Q: What does DFT-r2SCAN give for Li$_{3}$VO$_{4}$ in P6$_{3}$mc?
A: The density is 2.70 g/cm3 and the cohesive energy per atom is 5.15 eV per atom.